formula & symmetry & method & average distance from the Nb site to its first coordination shell [angstrom] \\
\hline
monoclinic C1 N2 Nb2 W1 & Pm & r2SCAN & 2.140 \\